We ran r2SCAN+rVV10 on tetragonal MnInAlTe4 (space group I-4, no. 82) and found that its largest spin magnetic moment in an atom-centered sphere is 4.37 μ_B.